Simulation summary

## 2H-WSe2 (P63/mmc) with Br on 1.56% of the Se sites (5.0×10²⁰ cm⁻³), bulk layered crystal, periodic array of neutral dopants, at the undoped r2SCAN+rVV10 lattice, no spin-orbit coupling
r2SCAN on r2SCAN+rVV10 geometries results
remark: not checked against measurements
Fermi-surface spectral weight of the unfolded band: 69 %
Br-projected weight of the band at E_F: 3.2 %
Fermi-surface band character from the original atom on the dopant site, before substitution: 0.4 %

## AlAs (F-43m) at 6.25% Ge occupancy of the As site (1.4×10²¹ Ge atoms per cm³), periodic array of neutral dopants, at the undoped r2SCAN lattice, no spin-orbit coupling
HSE06 on r2SCAN geometries results
remark: not checked against measurements
Fermi-surface spectral weight of the unfolded band: 63 %
Ge-projected weight of the band at E_F: 20 %
Fermi-surface band character from the original atom on the dopant site, before substitution: 5.1 %

## AlSb (F-43m) with Se on 6.25% of the Sb sites (1.1×10²¹ cm⁻³), periodic array of neutral dopants, at the undoped r2SCAN+rVV10 lattice, no spin-orbit coupling
LAK on r2SCAN geometries results
remark: not checked against measurements
Fermi-surface spectral weight of the unfolded band: 65 %
Se-projected weight of the band at E_F: 7.3 %
Fermi-surface band character from the original atom on the dopant site, before substitution: 3.5 %